Simulation summary

germanium vacancy close to the interface between SiO2 and Si0.75Ge0.25(001) strained to the Si lattice constant, 6.3 Å into the Si0.75Ge0.25 from interface 1, at a site bonded to 1 Ge + 3 Si / HISS (remark: one site in one model; a nearby site is lower; a lower state of another sort isn't counted; the same calculation in HSE06 missed its lab check) / Fermi level position above the Si0.75Ge0.25 VBM where the stable charge state changes between +1 and 0 0.22 eV